{"formula": "RbK2Bi", "sg": "Fm-3m", "case": "Ba substituting for Rb, 1 in 8", "xc": "TASK", "remark": "doubtful", "total spin magnetic moment of the cell [μB]": 1}
{"formula": "triclinic Nb2Mo2O9N", "sg": "P1, #1", "case": "two dopants in close proximity", "xc": "r2SCAN", "shortest N···N pair distance d_min [Å]": 2.907}
{"formula": "hexagonal BaCaAs2", "sg": "P-62m, #189", "xc": "PBEsol", "CaAs–BaAs mixing energy (P-62m endmembers as reference) [meV atom⁻¹]": 30.02}
{"formula": "trigonal BeAcGeH", "sg": "P3m1, #156", "case": "Ge_{Be}[0] defect, simulation box of 36 atoms", "xc": "r2SCAN", "mean outward relaxation of the nearest neighbours around the defect [Å]": 1.330, "largest displacement magnitude among host-lattice atoms [Å]": 1.330}
{"formula": "orthorhombic Pt4Zn2CdAl", "sg": "Amm2, #38", "xc": "r2SCAN+SOC", "remark": "doubtful: it includes the strain energy of another functional's geometry", "Pt4Zn3Al–Pt4Cd3Al mixing energy (I4/mmm endmembers as reference) [meV atom⁻¹]": 41.33}
{"formula": "tetragonal MgCd4Se5", "sg": "I-4, #82", "xc": "LDA", "hole effective mass (harmonic mean over directions) [m₀]": 0.186}
{"formula": "cubic Ra2TlTaO6", "sg": "Fm-3m, #225", "case": "(110) surface plane, 6.0 Å thin film", "xc": "PBEsol", "calculated minimum direct band gap [eV]": 0.404}
{"formula": "Mo3Al2C", "sg": "P4132", "case": "W substituting for Mo, 1 in 12", "xc": "r2SCAN", "unit-cell parameter a [Å]": 6.852, "ΔV_atom/V_atom [%]": -0.027}
{"formula": "rhombohedral LiLa2FeO6", "sg": "R-3, #148", "xc": "SCAN0", "remark": "not the ground state", "calculated maximum bandgap in the neighbourhood of the Fermi energy [eV]": 3.162, "calculated gap between the highest occupied and lowest unoccupied levels [eV]": 3.162, "highest spin magnetic moment among all atomic sites [μB]": 2.906}
{"formula": "fergusonite LuNbO4", "sg": "C2/c", "case": "Pb substituting for Lu, 1 in 4", "xc": "r2SCAN", "ΔE_sub [eV]": 8.28}
{"formula": "tetragonal Ru4PdSi5", "sg": "P4/mmm, #123", "xc": "PBEsol", "density of states within about 0.2 eV of the Fermi energy [states/eV per atom]": 0.207}
{"formula": "rhombohedral AgSb2Te4", "sg": "R-3m, #166", "case": "2D sheet, 2L", "xc": "PBEsol+D3(BJ)", "density of states within about 0.2 eV of the Fermi energy [states/eV per atom]": 0.481}